According to DD-PBE0 on HSE06 geometries, substitutional Fe on the In site in bixbyite In2O3 [Ia-3] (charge +1, spin 2, on the In site with 6 O at a mean 2.19 Å, about C2 symmetry, nucleus: In with 6 O at 2.12 to 2.29 Å, 3.33 Å from the atom with the most spin, mean of 2 alike) (remark: the isotropic part lacks core polarization) has an isotropic ¹¹⁵In hyperfine coupling a of 15.2 MHz and an axial ¹¹⁵In hyperfine coupling b (A∥ = a + 2b) of 1.14 MHz.
At the DFT-LDA level, a perovskite cell of 8 SrTiO3 units with 4 of its strontium atoms replaced by barium (one quasi-random cell, (001) film clamped to the lattice of SrMoO3, space group Cc, pseudocubic axes a ≤ b, single domain at 0 K and fixed strain) (remark: the same calculation in r2SCAN+rVV10 missed its lab check; for one orientation of the dopants; the cell is polar, so this may be a frozen ferroelectric's response; omits the quantum motion that keeps real SrTiO3 non-polar) shows a permittivity between fields of ±1 MV/cm (normal to the film) of 202, a polarization induced by 1 MV/cm (normal to the film, in the stiffer sense) of 15.54 μC/cm² and an energy density stored at 1 MV/cm (normal to the film, in the stiffer sense) of 5.53 J/cm³.
At the DD-PBE0 on HSE06 geometries level, substitutional Au on the Ga site in ZnGaInO4 [P2/m] (Ga and Zn ordered in rows, charge +1, spin 1/2, about Cs symmetry, nucleus: O with 2 Zn at 2.00 Å, 1 Ga at 2.10 Å and 1 Au at 2.24 Å, with the most spin) shows an isotropic ¹⁷O hyperfine coupling a of -60.7 MHz, an axial ¹⁷O hyperfine coupling b (A∥ = a + 2b) of -87.4 MHz, a quadrupole coupling eQVzz/h of ¹⁷O of -10.9 MHz and a net spin on the atom (in its Voronoi cell) of 0.545 electrons.
At the transition-state theory on optB88-vdW//r2SCAN+rVV10 level, HfCl4 adsorbed on a full inhibitor layer of butylamine (bound by BuNH2 → C4H10N* + ½ H2; 6.1 per nm²) on bare Cu(111) (1.48 nm² cell, gas at 10 Pa) (remark: not checked against measurements; with estimated vibrations) shows a log10 of the equilibrium fractional coverage by the intact molecule, ignoring reactions (250 °C) of -9.5.
At the r2SCAN with semicore states level, a Zn atom (bonded to 5 O at 1.94 to 2.44 Å) in amorphous In-Ga-Zn-O (In:Ga:Zn = 1:1:2) (defect-free, quenched sample 5) (remark: such values missed their lab check; a learned potential made the glass) shows a quadrupole coupling C_Q of ⁶⁷Zn of 23.0 MHz.
At the r2SCAN+rVV10 level, the band of the O-H stretch of hydrogen-bonded OH bonded to Si (the lower in wavenumber of 2 such; one mode per cell) at the reacting site after the step O-SiHCl2* + H2O → O-SiHCl(OH)* + HCl (earlier: SiHCl3 binds at O-H and loses Cl as HCl) on amorphous SiO2 with 4.1 OH/nm² (1.5 nm² cell) (remark: one small patch, and a learned potential made the glass; the product may have lower forms) shows a mean length of the stretching bonds of 0.990 Å, a Cartesian force constant between the bond's two atoms (along the bond) of 36.4 eV/Å² and a hydrogen-bond length from H to O of 1.63 Å.
According to ωB97X-D3(BJ), gaseous MeC≡CMe (name: 2-butyne) has a C-H bond length of 1.093 Å, a shortest C-C bond length of 1.200 Å and a longest C-C bond length of 1.465 Å.
According to B3LYP-D4/C-PCM, the second transition state in the aqueous cleavage of the Si-Si bond of SiH2-Si on an edge of a ten-atom cage cut from silicon and capped with H, as on a (100) face (a cluster model of silicon) by OH⁻ (3 further explicit waters, etchant at 1 mol/L, associative path; at this point: Si-Si breaks) has a Si-Si distance (bond to the leaving group) of 2.504 Å and a magnitude of the imaginary frequency of 79 cm-1.
According to r2SCAN molecular dynamics, the recoil ejection of HfF from the surface of initially bare monoclinic HfO2(-111), then modified (O replaced by 2 F: 5.3 per nm²) (kick along the outward normal to the group HfF as a whole, which has 3 Hf-O and 4 Hf-F bonds to the surface and whose Hf lies 1.86 Å below the highest atom, 1.31 nm² cell at 0 K, one trajectory after a recoil of 20.54 eV) (remark: may be off, as the trajectory didn't conserve energy well) has a force pulling the HfF back (at 13.13 fs) of 3.70 eV/Å, a force pulling the HfF back (at 23.66 fs) of 5.56 eV/Å, a force pulling the HfF back (at 37.04 fs) of 7.25 eV/Å, a force pulling the HfF back (at 51.36 fs) of 7.73 eV/Å, a force pulling the HfF back (at 68.49 fs) of 4.32 eV/Å and a force pulling the HfF back (at 88.5 fs) of 5.69 eV/Å.
According to r2SCAN meta-GGA, an ordered alloy with B on 1 of 8 Si sites in Si [Fd-3m] (neutral Si7B cell of symmetry P-43m, in shear on (111) along [11-2], other stresses relaxed) has a strain energy (at 38.5% shear strain) of 300.5 meV/atom.
At the harmonic transition-state theory on RPBE//rev-vdW-DF2 level, CH3C(C)C(CH)(CH3)O* → CH3C(C)C(C)(CH3)O* + H* on Ru(0001) shows a log10 of the forward rate constant in s⁻¹ (200 °C) of 10.8, a log10 of the forward rate constant in s⁻¹ (300 °C) of 11.2, a log10 of the forward rate constant in s⁻¹ (400 °C) of 11.6 and a log10 of the backward rate constant in s⁻¹ (300 °C, per site at unit coverages) of 7.5.
According to PBEsol ΔSCF on r2SCAN geometries, a Pt atom (bonded to 12 Pt at 2.71 to 2.83 Å; 4.5 Å into the electrode from the electrode's outer plane) in a stack of Pt(111)/a-Al2O3/Pt(111) (remark: atoms' shifts narrowly missed their lab check; one small model of the interface) has a core-level Pt 4f binding-energy shift (relative to the mean line inside the electrode) of 0.02 eV, an initial-state part of the Pt 4f shift (relative to the mean line inside the electrode) of 0.02 eV and a final-state (screening) part of the Pt 4f shift (relative to the mean line inside the electrode) of 0.00 eV.
At the r2SCAN ΔSCF level, Si on a lattice site paired with B on a lattice site in Ge (at the measured lattice, charge -1, atom: Ge with 1 Si at 2.44 Å and 3 Ge at 2.45 to 2.47 Å, 2.4 Å from the defect) (remark: such values missed their lab check; one k-point can split like atoms by about 0.3 eV) shows a core-level Ge 2p binding-energy shift (relative to the perfect crystal) of -0.24 eV, an initial-state part of the Ge 2p shift (relative to the perfect crystal) of -0.25 eV and a final-state (screening) part of the Ge 2p shift (relative to the perfect crystal) of 0.01 eV.
According to scalar-relativistic MP2, the xenon–gold neutral-atom pair in isolation (lowest electronic state found, relative to the separate atoms) (remark: not checked against measurements) has an interaction energy (0.45 Å apart) of 6315.3 eV, an interaction energy (0.5 Å apart) of 4581.3 eV, an interaction energy (0.6 Å apart) of 2574.5 eV, an interaction energy (0.7 Å apart) of 1494.6 eV, an interaction energy (1 Å apart) of 361.0 eV and an interaction energy (1.1 Å apart) of 230.2 eV.
According to rev-vdW-DF2, scission of surface-bound Co(CH3)Cl into surface-bound CoCl and CH3 on Co(0001) has a Co-C distance in the transition state (breaking bond) of 2.66 Å, a magnitude of the transition state's imaginary frequency (rigid slab) of 205 cm-1, a net Bader charge on the adsorbate in the transition state of -0.52 e and a zero-point correction to the forward barrier of -0.04 eV.
According to r2SCAN+rVV10//rev-vdW-DF2, the reaction Rh(CH2CHCH2)3(g) + 18 N2O(g) → Rh(s) + 9 CO2(g) + 15/2 H2(g) + 18 N2(g) (remark: this method missed its lab check, putting depositions too far uphill) has an electronic reaction energy of -42.72 eV, a reaction free energy with each gas at 1 bar (200 °C) of -54.92 eV, a reaction free energy with each gas at 1 bar (300 °C) of -57.03 eV and a reaction free energy with each gas at 1 bar (400 °C) of -59.18 eV.
According to r2SCAN+rVV10//rev-vdW-DF2, the reaction Ti(CH3NCH2)(N(CH3)2)* → Ti(N(CH3)2)* + CH3NCH2* on Si-terminated TiSi(210) (axes b < c < a) (remark: this method puts whole depositions too far uphill) has a reaction energy (each species adsorbed separately) of 1.05 eV.
At the one-shot HSE06 on r2SCAN+rVV10 orbitals and geometries level, a free-standing (011) film of 8 cation layers cut from polar orthorhombic (Pca21) Hf0.5Zr0.5O2 (polar axis c, Hf and Zr in alternate planes, at +3% biaxial strain, with 1 × (OH⁻ added on the positive face and H⁺ added on the negative face) per 40 Å² cell) (remark: not checked against measurements; sensitive to the arrangement of H; the k-mesh can miss a band edge) shows an electron affinity (from the bulk band edge, polarization's positive face) of 2.49 eV and an electron affinity (from the bulk band edge, polarization's negative face) of 0.72 eV.
According to RPBE//rev-vdW-DF2, *SiClI2 → *SiI2 + *Cl on NiSi2(111) (Si-terminated) (remark: a reactant or product has no intact minimum) has an activation barrier from the adsorbed reactant of 0.71 eV.
At the r2SCAN meta-GGA level, an In atom (bonded to 5 O; to 6 O without the defect; 2.79 Å from the defect) at interstitial H (charge +1; as a hydroxyl; nearest metals Ga at 2.4 Å, In at 2.7 Å, Ga at 2.8 Å, In at 2.8 Å and In at 2.8 Å) in amorphous In-Ga-Zn-O (In:Ga:Zn = 4:2:3) (remark: not checked against measurements; a learned potential made the glass; without the cell's charged background, about 0.2 eV higher per unit of positive charge; with the core hole its sign may differ) shows an initial-state In 1s binding-energy shift (relative to its element's mean in the defect-free film) of 0.35 eV and an initial-state In 1s binding-energy shift (relative to the same atom without the defect) of 0.13 eV.
According to transition-state theory on rev-vdW-DF2//r2SCAN+rVV10, the reaction [C4H7O]* + Ru(tmm)(CO)3 → [C4H7O]Ru(tmm)(CO)2* + CO (Ru(tmm)(CO)3 = tricarbonyl(trimethylenemethane)ruthenium) at a full inhibitor layer of butanal (bound by butanal → C4H7O* + ½ H2; 5.6 per nm²), less one molecule per cell, on pristine TiN(100) (1.78 nm² cell, gas at 10 Pa) (remark: not checked against measurements; from a constrained structure, not a true saddle; with estimated vibrations) has a log10 of the net rate per site in s⁻¹, ignoring competing reactions (150 °C) of -27.6, a log10 of the net rate per site in s⁻¹, ignoring competing reactions (250 °C) of -22.8 and a log10 of the net rate per site in s⁻¹, ignoring competing reactions (350 °C) of -19.5.
According to RPBE on r2SCAN+rVV10 geometries, Cu adatom on free-standing 1L 1H-MoS2 with one V_Mo point defect (remark: not checked against measurements; the saddle is unconfirmed; leaving the opening costs more; this method shows no barrier at that structure) has a barrier to pass through the sheet from its deepest site of -0.05 eV.
At the RPBE//rev-vdW-DF2 level, the elementary step SiCl3I* → SiCl3* + I* over the silicon-terminated (021) facet of C49-phase TiSi2 (axis convention a < c < b) shows an energy of the transition state relative to the gas-phase reactant of 0.64 eV.
At the r2SCAN meta-GGA level, ScGe [Cmcm] (r2SCAN structure, axes c < a < b) shows a ballistic conductance per area (across the (001) plane) of 0.780 ×10¹⁵ S/m², a ballistic conductance per area (across the (100) plane) of 0.231 ×10¹⁵ S/m², a ballistic conductance per area (across the (010) plane) of 0.316 ×10¹⁵ S/m², a ballistic conductance per area (across the (110) plane) of 0.253 ×10¹⁵ S/m², a ballistic conductance per area (across the (101) plane) of 0.580 ×10¹⁵ S/m² and a ballistic conductance per area (across the (011) plane) of 0.733 ×10¹⁵ S/m².